formula	symmetry	system	functional	remark	result
UCuP2	I4/mmm	-	PET-OMat-S (machine-learned potential)	-	volume per atom 16 Å3/atom
Ir8Ge	I4/mmm	(110) biaxial strain, ε_∥ = +3%, ε_⊥ = 0	r²SCAN	-	mean nearest-neighbor separation 2.691 angstrom; minimum first-shell coordination distance d_min of Ge 2.715 angstrom; largest Ge–ligand distance in the first coordination shell 2.898 angstrom
Cr4TiSe8	P-3m1	-	r²SCAN	doubtful: it includes the strain energy of another functional's geometry	ΔH_f -0.9 eV atom⁻¹
Pb2NbIrO6	Fm-3m	-	BLYP	-	calculated minimum direct band gap 0.818 eV
As2O3	R3m	-3% uniaxial strain along [1-100], other dimensions held	r2SCAN+D3(BJ)	-	reciprocal of the direction-averaged inverse hole effective mass 1.041 m0; E_strained − E_unstrained 8.669 meV atom⁻¹; uniaxial normal stress (compression negative) -5.237 GPa
CuGaS2	F-43m	-	r²SCAN	-	ΔH_f -0.6 eV atom⁻¹
TiNi6Al	Pmm2	-	PET-OMat-S (machine-learned potential)	-	incompressibility 182 GPa
Ti2Rh	I4/mmm	-	HSE	-	electronic density of states near the Fermi level (within about 0.2 eV) 0.321 states/eV per atom; ⟨v_F⟩ 5.575 10⁵ m/s
BaAgAl3	I4mm	-	PBEsol+SOC	-	calculated energy band gap 0.0 eV
Ca2RuCoSn4	Amm2	+1.5% biaxial strain parallel to (001)	HSE	-	volume per atom 22 Å3/atom
Zr3Ru3Si2Ge	P-6	-	HSE	-	electronic density of states near the Fermi level (within about 0.4 eV) 0.351 states/eV per atom
SrScAgSSe2	Cmcm	-	GW (G₀W₀@HSE06)	-	calculated minimum direct band gap 2.741 eV
Eu2SnSeTe2	Immm	-	PET-OMat-S (machine-learned potential)	-	wavenumber of the lowest-lying optical phonon at the Brillouin zone centre (negative if imaginary) -53.97 1/cm
Ba2Sr2SiGe	P-4m2	-	r²SCAN	doubtful	reciprocal of the direction-averaged inverse hole effective mass 0.661 m0
Y2Pt3PdSn2	P3m1	-	PET-OMAD-S (machine-learned potential)	without LO-TO splitting	highest Γ-point phonon frequency 182 1/cm
CuSn2Zn3O6	P4mm	-	PBEsol+D3(BJ)	-	electronic density of states near the Fermi level (within about 0.4 eV) 0.299 states/eV per atom
Hf3SiO8	I-42m	-	HSE	-	electron band mass 1.36 m0
Hf3Pt2NiAl3	P-62m	-	r²SCAN	-	volume per atom 17 Å3/atom
Zr4NbC3N2	R-3m	-	SevenNet-0 (machine-learned potential)	-	ΔH_f -1.2 eV atom⁻¹
ScCl3	Pmmn	-	optPBE-vdW	-	reflectivity at 589 nm 12.90 %; 589 nm refractive index 2.121; optical constant k at λ = 589 nm 0.000; 193 nm refractive index 1.404; optical constant k at λ = 193 nm 0.960
MgCdZnHgS4	Pmm2	-	GGA-PBEsol	-	mass density 4.818 g/cm3; mean nearest-neighbor separation 2.435 angstrom; unit-cell edge length a 4.001 angstrom; lattice parameter b 4.009 angstrom; lattice constant c 11.41 angstrom; average nearest-neighbor distance at the 4-coordinate S site 2.461 angstrom
beta-O	-	-	TM	-	electron band mass 2.97 m0
Li2TlAsI6	R-3	-	HSE	-	calculated minimum direct band gap 2.690 eV; reciprocal of the direction-averaged inverse hole effective mass 0.533 m0
MnFe5PtNi	Amm2	-	r²SCAN	-	net magnetic moment μ 2.4 μB/atom
Ta2CN	I41/amd	-	MACE-MPA-0 (machine-learned potential)	-	relative energy vs. the P3m1 polymorph -364.3 meV atom⁻¹
InGaP2	Cmmm	-	GGA-PBEsol	-	volume per atom 18 Å3/atom
CoAlGe	P4/nmm	-	vdW-DF2	-	electronic density of states near the Fermi level (within about 0.2 eV) 0.423 states/eV per atom; spin polarization P close to the Fermi level 33.93 %; largest local magnetic moment (spin contribution) 0.418 Bohr magnetons; magneto-crystalline anisotropy energy per atom (positive values indicate an easy axis) 0.009 meV atom⁻¹; magnetocrystalline anisotropy energy density (positive for an easy axis) 0.099 MJ/m³; orbital moment m_orb of the most strongly magnetic element 0.020 Bohr magnetons
Mg3Hg3Se4Te2	P3m1	-	r²SCAN	without LO-TO splitting	highest Γ-point phonon frequency 310 1/cm
V2Nb3MoC4	P3m1	-	rMS-RPBEl	-	electronic density of states near the Fermi level (within about 0.2 eV) 0.692 states/eV per atom; spin polarization P close to the Fermi level -1.11 %; largest local magnetic moment (spin contribution) 0.170 Bohr magnetons
WZn12	Im-3	-	PET-OMat-S (machine-learned potential)	-	speed of sound (longitudinal, polycrystalline) 3.515 km/s; polycrystalline shear wave velocity 1.228 km/s; θ_D from elastic constants 165.4 K
CaOsF6	R-3m	-	PBEsol+SOC	-	largest local magnetic moment (spin contribution) 1.138 Bohr magnetons; magnitude of the largest atomic orbital magnetic moment 0.497 Bohr magnetons
ZnAl2SnN4	Pm	Pm order with 46% unlike pairs	evGW@r2SCAN	-	calculated energy band gap 2.7 eV